PBE+rVV10L run on SbSe4V, sheet, keeping the SbNbSe4 lattice finished: net magnetic moment = 0.1 μB per atom
mBJ run on In2GaAlO6 (Cm), -3.6% biaxial strain in the (100) plane finished: mean electron effective mass = 0.37 electron masses